substitutional N on an O site with added H near the amorphous Al<sub>2</sub>O<sub>3</sub>/amorphous In<sub>3</sub>GaZn<sub>2</sub>O<sub>8</sub> interface, in the amorphous In<sub>3</sub>GaZn<sub>2</sub>O<sub>8</sub>, 2.4 Å away from interface 1 by DFT-HSE06 (remark: one site in one model; includes a wider rearrangement of the stack; its depth differs with its charge; the passivant doesn't stay bonded at the defect; not checked against measurements) => E<sub>B</sub>, positive when bound, relative to interstitial H 5.3 Å deep in amorphous In<sub>3</sub>GaZn<sub>2</sub>O<sub>8</sub>, E<sub>F</sub> = E<sub>VBM</sub> of amorphous In<sub>3</sub>GaZn<sub>2</sub>O<sub>8</sub> -1.61 eV, E<sub>b</sub>(H) referenced to H interstitial 5.3 Å inside a-In<sub>3</sub>GaZn<sub>2</sub>O<sub>8</sub>, bound > 0, E<sub>F</sub> = midgap of a-In<sub>3</sub>GaZn<sub>2</sub>O<sub>8</sub> -1.61 eV